First-principles data

According to r2SCAN, Ni2C (R-3m) has a V/N of 10.4 Å³/atom. According to r2SCAN+U+rVV10, Bi2FeO5 (P21) has a V/N of 13.2 Å³/atom.